Simulation summary

[HSEsol+SOC] Rb2TeCl2Br4 [I4/m, #87], (101) slab, 6.1 Å thin film: electron affinity = 3.74 eV
[r²SCAN] Pd2Te3 [R-3c, #167], (10-11) slab, 5.8 Å thin film: density of states within about 0.2 eV of the Fermi level = 0.622 states/eV per atom
[LDA] InAl5Se5S [Cm, #8] (remark: doubtful): mean electron mass = 0.43 electron masses
[r²SCAN] TaW6 [R-3]: volume = 16.1 Å³ per atom
[r2SCAN+rVV10] Zr5FePt2 [Pbam], (100) surface, 10.7 Å film: work function = 3.18 eV
[r2SCAN+D3(BJ)-ATM] RbAgInCl6 [C2, #5], (100) slab, 3.5 Å thin film: density of states within about 0.2 eV of the Fermi level = 0.316 states/eV per atom
[r²SCAN] CoNiInSb [P21, #4]: lattice constant a = 4.898 Å, lattice constant b = 4.978 Å, lattice constant c = 5.181 Å, density = 9.353 g/cm³, mean distance to the nearest neighbour = 2.529 Å, β of the conventional cell = 95.41 °
[GGA-PBEsol] LiSr3TaO6 [R-3c]: theoretical widest gap near the Fermi level = 3.841 eV, theoretical gap between filled and empty levels = 3.841 eV
[GGA-PBEsol] TbIrSi3 [I4mm, #107]: density of states within about 0.2 eV of the Fermi level = 1.603 states/eV per atom, spin polarisation near the Fermi level = -83.61 %, largest spin moment on one atom = 5.809 μB
[SOGGA] GdPd2Ga2Si [Cmmm, #65]: density of states within about 0.4 eV of the Fermi level = 0.358 states/eV per atom, spin polarisation near the Fermi level = -20.86 %, largest spin moment on one atom = 6.796 μB, energy of mixing from GdPd2Ga3 and GdPd2Si3 in the P6/mmm structure = -23.30 meV/atom
[r²SCAN] Sc3PtZn3Si2 [P31m], neutral Sc vacancy, 27-atom cell, from the pure elements: defect formation energy = 3.79 eV
[r²SCAN] ordered ZnS0.75Te0.25 [R3m, #160], Cl_Te center (site 2 of 2), 1 in every 6 substituted: substitution energy = 0.29 eV
[SOGGA] Zr4N5, slab cut parallel to the (100) plane, ~11 Å thick, outermost N replaced by P: work function = 4.30 eV
[r²SCAN] tetragonal lanthanum orthovanadate [I41/amd, #141], K_La center, 1 in every 6 substituted (remark: doubtful): net spin moment of the cell = 1.999 μB, largest spin moment on one atom = 0.247 μB
[r²SCAN] Zr5NbB3C2 [C2/m]: theoretical band gap = 0.00 eV
[HSE06] Sr3SbO6 [R-3], Y substituting for Sr (site 1 of 2), 1 in 12: density of states within about 0.4 eV of the Fermi level = 0.502 states/eV per atom